{"formula": "SiBr2I* → SiBr2* + I* on Si-terminated HfSi(210) (b < c < a)", "xc": "RPBE//rev-vdW-DF2", "activation barrier relative to the adsorbed reactant [eV]": 0.05}